Simulation summary

PBEsol run on K3LaF6 (010) (No. 12), 13.3 Å film finished: CBM depth below vacuum = 1.82 eV
r²SCAN run on Cs2PdTe2 (Immm), (100) surface, 4.1 Å film finished: CBM depth below vacuum = 2.98 eV
MVS run on HgTeSe2 (C2/m), sheet, 5 layers finished: CBM depth below vacuum = 4.28 eV
HSE06 run on SrTe3 (P-421m), (100) surface, 11.6 Å film finished: CBM depth below vacuum = 4.06 eV
PBEsol run on BaPo (110) (No. 225), 5.0 Å film finished: CBM depth below vacuum = 2.22 eV
HSE12s run on RbBrF2 (11-20) (No. 166), 4.6 Å film finished: CBM depth below vacuum = 2.31 eV
HISS run on InGaSSe (No. 156), ultrathin sheet, 4 layers (remark: doubtful) finished: CBM depth below vacuum = 4.28 eV
HSE06 run on Ga2AlSb3 (Cmc21), (100) surface, 19.4 Å film finished: CBM depth below vacuum = 3.63 eV
PBEsol run on InGaAl2P2Sb2 (Cm), (010) surface, 10.4 Å film finished: CBM depth below vacuum = 3.98 eV
PBEsol run on InGa4Sb5 (I-4), (100) surface, 9.8 Å film finished: CBM depth below vacuum = 4.13 eV
SCAN+rVV10 run on InAlAsSb (Pmn21), (110) surface, 3.7 Å film finished: CBM depth below vacuum = 3.61 eV
PBEsol run on Sr2AuBi, thin (110)-oriented layer, about 8 Å thick, with As for the outermost Bi finished: CBM depth below vacuum = 2.82 eV
HISS run on AgBS2 (001) (No. 4), 14.2 Å film finished: CBM depth below vacuum = 3.90 eV
HSE06 run on Rb2NiH4, thin (100)-oriented layer, about 9 Å thick (on the ordered crystal's own axes) finished: CBM depth below vacuum = 1.74 eV
LDA run on AlGeO3 (11-20) (No. 162), 4.8 Å film finished: CBM depth below vacuum = 5.38 eV
PBEsol run on tetragonal CsAgCl2 (100), 5.0 Å film finished: CBM depth below vacuum = 2.82 eV
r²SCAN run on KHg2AlS4 (I222), (010) surface, 11.2 Å film finished: CBM depth below vacuum = 4.20 eV
LDA run on BeHgS2 (100) (No. 31), 3.7 Å film finished: CBM depth below vacuum = 3.91 eV
PBEsol run on InAl2B2As5 (11-20) (No. 160), 7.6 Å film finished: CBM depth below vacuum = 4.39 eV
SCAN run on SrRhO6At (11-20) (No. 149), 5.4 Å film finished: CBM depth below vacuum = 4.44 eV
r²SCAN run on CaHfV2O8 (100) (No. 119), 7.0 Å film finished: CBM depth below vacuum = 4.61 eV
LDA run on SnTeS4 (No. 31), ultrathin sheet, 2 layers finished: CBM depth below vacuum = 5.27 eV
HSE06 run on HgZn2SSe2 (010) (No. 8), 8.0 Å film finished: CBM depth below vacuum = 3.94 eV
r²SCAN+SOC run on ordered Cd0.5Zn0.5O (010) (No. 36), 12.6 Å film finished: CBM depth below vacuum = 5.08 eV
optB88-vdW run on K2Pd3Te4 (001) (No. 69), 13.5 Å film finished: CBM depth below vacuum = 3.37 eV
HLE16 run on ordered Mg0.8Cd0.2Te (11-20) (No. 160), 4.6 Å film finished: CBM depth below vacuum = 3.60 eV
HISS run on ordered InP0.5As0.5 (100) (No. 29), 10.9 Å film finished: CBM depth below vacuum = 4.24 eV
r²SCAN run on Tl2HgBr4 (001) (No. 12), 7.4 Å film finished: CBM depth below vacuum = 3.23 eV
LDA run on TlF, thin (010)-oriented layer, about 9 Å thick, with K for the outermost Tl finished: CBM depth below vacuum = 1.32 eV
HSE06 run on Tl4SSe (C2/m), (010) surface, 8.7 Å film finished: CBM depth below vacuum = 3.21 eV
HSE06 run on CaPb2Te3 (Immm), (010) surface, 12.8 Å film finished: CBM depth below vacuum = 2.94 eV
PBEsol run on Be3N2, thin (10-10)-oriented layer, about 7 Å thick finished: CBM depth below vacuum = 2.26 eV